Simulation summary

orthorhombic CsSb(SO₄)F₂ (space group Pna2₁) / r²SCAN / mean atoms-in-molecules (AIM) basin volume for Cs: 34.5 Å^3 / mean atoms-in-molecules (AIM) basin volume for Sb: 19.8 Å^3 / mean atoms-in-molecules (AIM) basin volume for S: 3.6 Å^3 / mean atoms-in-molecules (AIM) basin volume for O: 16.6 Å^3 / mean atoms-in-molecules (AIM) basin volume for F: 15.7 Å^3
monoclinic MnO(SO₄) (space group C2/c) / r2SCAN+U / bandgap pressure coefficient α_P: 31.4 meV/GPa / calculated band gap volume deformation potential: -2.81 eV / calculated direct band gap deformation potential ∂E_g,dir/∂ln V: -3.19 eV / log-log slope of magnetic moment versus volume: 0.26 / modulus of hydrostatic compression: 89.4 GPa
rhombohedral V₂Fe₃Ge₂ (space group R3m) / r²SCAN / bandgap pressure coefficient α_P: -1.1 meV/GPa / calculated band gap volume deformation potential: 0.26 eV / calculated direct band gap deformation potential ∂E_g,dir/∂ln V: -0.23 eV / modulus of hydrostatic compression: 227 GPa
monoclinic Li₂AuNpO₆ (space group C2/m) / r²SCAN / O 2p PDOS per atom integrated over occupied states: 4.6 / occupied O 2p band centre relative to the VBM: -2.77 eV